Calculated properties

crystal	system	theory	remark	result
2H-WSe2:Ru (P63/mmc, [Ru] = 6.7×10²⁰ cm⁻³, 4.17% of W sites)	bulk layered crystal, periodic neutral dopants, undoped r2SCAN+rVV10 lattice, site symmetry mm2, no SOC	r²SCAN on r²SCAN+rVV10 geometries	not checked against measurements; another form is close in energy, and other methods may prefer it	calculated mean position of the second-lowest impurity band in the band gap with respect to the valence band top 1.12 eV; calculated bottom of the second impurity band from the bottom of the gap, referenced to the valence band maximum 0.97 eV; calculated second-lowest in-gap impurity-band top, E − E_VBM 1.20 eV; filled fraction of the second-lowest in-gap dopant band 0.0 %; second-lowest in-gap impurity-band weight on Ru 25 %; weight on atoms neighboring Ru of the second-lowest impurity band in the band gap 13 %
In2O3 (Ia-3) with I on 2.08% of the O sites (9.5×10²⁰ cm⁻³)	periodic array of neutral dopants, at the undoped r2SCAN lattice, no spin-orbit coupling	LAK on r²SCAN geometries	not checked against measurements	calculated mean position of the second-lowest impurity band in the band gap with respect to the valence band top 0.57 eV; calculated bottom of the second impurity band from the bottom of the gap, referenced to the valence band maximum 0.56 eV; calculated second-lowest in-gap impurity-band top, E − E_VBM 0.59 eV; filled fraction of the second-lowest in-gap dopant band 100 %; second-lowest in-gap impurity-band weight on I 23 %; weight on atoms neighboring I of the second-lowest impurity band in the band gap 4 %